According to rev-vdW-DF2, SiF(CH3)2* dissociation into SiFCH3* and CH3* on Pt(111) has a Si-C distance in the transition state (breaking bond) of 2.01 Å, a magnitude of the transition state's imaginary frequency (rigid slab) of 88 cm-1, a net Bader charge on the adsorbate in the transition state of 0.66 e and a zero-point correction to the forward barrier of -0.03 eV.